Simulation summary

* gas-phase dissociation HfMeF⁺ → HfMe⁺ + F: ωB97M-V//ωB97X-D3(BJ) (remark: not checked against measurements; spin-contaminated) ΔE_diss(0 K) 6.18 eV
* gas-phase dissociation Nb(vinyl)Cl4⁺ (rearranged) → NbCl4⁺ + C2H3: ωB97M-V//ωB97X-D3(BJ) (remark: not checked against measurements) ΔE_diss(0 K) 1.45 eV
* gas-phase dissociation In(iPr-fmd)2⁻ (rearranged) → In(iPr-fmd) + iPr-fmd⁻, iPr-fmd: N,N'-diisopropylformamidinato: ωB97M-V//ωB97X-D3(BJ) (remark: not checked against measurements) ΔE_diss(0 K) 1.51 eV
* InH(OH₂) + H⁺ dissociation channel of isolated InH₂(OH₂)⁺: ωB97M-V//ωB97X-D3(BJ) (remark: not checked against measurements) ΔE_diss(0 K) 9.24 eV